Calculations on η-Ti4Ni2O with r2SCAN meta-GGA yield a bulk modulus of 170 GPa.

With r2SCAN meta-GGA, we obtain for the (331) facet of SrPrAl3O7 (Cmm2) a surface energy of 1.54 J/m².

Calculations on BeGeSb2 (I-42d) with r2SCAN+rVV10 yield a density of 5.37 g/cm³, an energy above competing phases of 16 meV/atom and a cohesive energy of 3.36 eV/atom.

With r2SCAN meta-GGA, we obtain for the (11-3) facet of Sc2Hf3Ge4 (P21/c) a work function of 3.76 eV.

Calculations on CuMnCl3 (R-3) with r2SCAN+U+rVV10 yield a largest atomic moment of 4.49 μB, a magnetisation of 0.00 T and a lead of parallel spins over the best other order of -1 meV per magnetic atom.

With DFT (PBEsol), we obtain for Li2Sr2Ge3 (Cmcm) a density of 4.26 g/cm³, an energy above competing phases of 19 meV/atom and a states at Fermi level of 0.44 per eV per atom.

With r2SCAN meta-GGA, we obtain for Sr2ZnF2 (I4/mmm) a largest atomic moment of 0.17 μB, a magnetisation of 0.00 T, a size of the spin polarisation at Fermi level of 0.00 % and a lead of parallel spins over the best other order of -24 meV per magnetic atom.

Calculations on C4N6 (Cmce) with HSE06 hybrid DFT yield a complexity factor of the electrons in HSE06 of 0.8, an electron mass in HSE06, in the lightest direction of 3.35 mₑ, an electron mass in HSE06, in the heaviest direction of 3.95 mₑ, a least vertical distance from the electrons' band to the next, near its edge, in HSE06 of 0.07 eV, an assured complexity factor of the electrons in HSE06 of 0.8 and an assured density-of-states mass of the electrons in HSE06 of 3.17 mₑ.

Calculations on NdThSb2 (I41/amd) with isotropic Eliashberg theory in r2SCAN yield a superconducting temperature by isotropic Eliashberg theory in r2SCAN of 0.0 K.

Calculations on cheremnykhite (Pb3Zn3V2TeO14) with HSE06 hybrid DFT yield a calculated least direct gap of 4.85 eV, a density of 6.18 g/cm³ and an energy above competing phases of -27 meV/atom. In the lab, it shows a density of 6.343 g/cm³ (trigonal, X-ray density, X-ray diffraction).

Calculations on Sr2Pt4As3 (I-4m2) with r2SCAN meta-GGA yield a calculated band gap of 0.00 eV.

Calculations on the (211) facet of CaMg8 (I4/mmm) with r2SCAN meta-GGA yield a work function of 3.54 eV.

With full matrix elements in PBEsol, on HSE06's bands, we obtain for perovskite PrScO3 an electron mobility from full matrix elements of 9 cm²/(V s).

Calculations on the (100) facet of HfTa5Mo6 (Immm) with r2SCAN+rVV10 yield a surface energy of 3.04 J/m².

Calculations on CdGaSbTe (R3m) (gap: HSE06, wavelength: 589, thickness: 500) with an independent-particle absorption spectrum (r2SCAN, shifted to HSE06's gap) yield a calculated height of the onset of absorption above the band gap of 0.07 eV, a refractive index at 589 nm of 3.82 and a birefringence at 589 nm of 0.221.

With r2SCAN meta-GGA, we obtain for Hf3GeC (Cmcm) a plasma energy in r2SCAN of 4.10 eV, a resistivity at 300 K of a square wire 8 nm wide in r2SCAN of 24.5 μΩ cm, a phonon-limited resistivity at 77 K by Ziman's formula in r2SCAN of 4.36 μΩ cm, a Drude lifetime of the electrons at 300 K in r2SCAN of 10.3 fs, a rise of the phonon-limited resistivity with temperature at 300 K in r2SCAN of 0.379 % per K and a ratio of the highest to the lowest resistivity by direction of 2.61.

Calculations on alpha-Sm (R-3m) with r2SCAN meta-GGA (remark: 4f moments left out) yield a largest atomic moment of 0.22 μB, a magnetisation of 0.00 T, a size of the spin polarisation at Fermi level of 0.00 % and a lead of parallel spins over the best other order of -21 meV per magnetic atom. In experiments on Sm (R-3m), the ordered moment is 0.1 μB (rhombohedral, for Sm).

Calculations on Pd5SnSe2 (I4/mmm) with r2SCAN meta-GGA yield a phonon-limited resistivity at 300 K of 46.9 μΩ cm.

Calculations on CaTe3O8 (C2/c) (gap: HSE06, wavelength: 589, thickness: 500) with r2SCAN with independent particles and HSE06's gap, where absorption reaches 1 per μm (remark: by direct transitions alone, 0.15 eV above the indirect gap) yield a photon energy at which absorption reaches 1 per μm of 3.85 eV.

With Meep, on r2SCAN, we obtain for GaSn2Bi (R3m) a wire-grid extinction ratio at 248 nm of 25.3 dB and a wire-grid transmittance at 248 nm of 53 %.

Calculations on the (110) facet of L10 PdAu with r2SCAN meta-GGA yield a surface energy of 1.47 J/m².

With an independent-particle absorption spectrum (r2SCAN, shifted to r2SCAN+rVV10's gap), we obtain for InSe3 (P1) a calculated height of the onset of absorption above the band gap of 0.26 eV.

Calculations on NiIrB (P21/m) with r2SCAN meta-GGA yield a density of 13.54 g/cm³, an energy above competing phases of 52 meV/atom, a cohesive energy of 6.18 eV/atom and a states at Fermi level of 0.54 per eV per atom.

Calculations on the (150) facet of In2Te2S (Imm2) with r2SCAN meta-GGA (remark: perhaps lowered by a distortion) yield a surface energy of 0.34 J/m².

Calculations on MgB2C2 (Pnnm) with r2SCAN meta-GGA yield a lattice thermal conductivity along a at 300 K by the Boltzmann equation in r2SCAN of 52.42 W/(m K), a lattice thermal conductivity along b at 300 K by the Boltzmann equation in r2SCAN of 12.36 W/(m K), a lattice thermal conductivity along c at 300 K by the Boltzmann equation in r2SCAN of 82.05 W/(m K), a free path beyond which half of the heat is carried at 300 K by the Boltzmann equation in r2SCAN of 21.9 nm, a mean lattice thermal conductivity with one isotope of each element at 300 K by the Boltzmann equation in r2SCAN of 56.28 W/(m K) and a share of the heat-carrying phonons' scattering that is by four-phonon collisions at 300 K by the Boltzmann equation in r2SCAN of 4.0 %.

With r2SCAN meta-GGA, we obtain for Cu2MnSe4 (P-3m1) a formation energy of -0.42 eV per atom.

With HSE06 hybrid DFT, we obtain for CaTi2SnO6 (Amm2) a calculated least direct gap of 2.87 eV.

With r2SCAN+rVV10, we obtain for CaGa2S4 (Cccm) a density of 3.36 g/cm³, an energy above competing phases of 18 meV/atom and a cohesive energy of 4.25 eV/atom.

With r2SCAN+U, we obtain for MgNiGe2O6 (C2/c) a density of 4.98 g/cm³ and an energy above competing phases of 13 meV/atom.

Calculations on TbSbO4 (P-1) with r2SCAN meta-GGA yield a lattice thermal conductivity in its best direction at 300 K by the Boltzmann equation in r2SCAN of 6.13 W/(m K).

Calculations on Ta4Nb4W (I4/mmm) (spin-orbit: if heavy) with Ziman's formula (on r2SCAN's electron-phonon coupling, with PBEsol's spin-orbit correction) yield a rise of the phonon-limited resistivity with temperature at 300 K in r2SCAN, with any correction for spin-orbit coupling of 0.355 % per K.

Calculations on Ca2Ti3O8 (C2/m) with Boltzmann equation in the hybrid HSE06 yield a share of the lattice thermal conductivity that is tunnelling between modes at 300 K by the Boltzmann equation in HSE06 of 24.34 %, a ratio of the best direction's lattice thermal conductivity to the worst's at 300 K by the Boltzmann equation in HSE06 of 1.25, a lattice thermal conductivity in its worst direction at 300 K by the Boltzmann equation in HSE06 of 2.91 W/(m K), a mean width of the phonons, as a share of their frequency, at 300 K by the Boltzmann equation in HSE06 of 6.85 % and a mean lattice thermal conductivity in HSE06 at 300 K of 3.26 W/(m K).